Calculated properties

When delafossite CuInO2 in R-3m is calculated with DFT (PBE), the frequency of the lowest Γ-point optical mode (negative values denote imaginary frequencies) is 122.0 cm-1.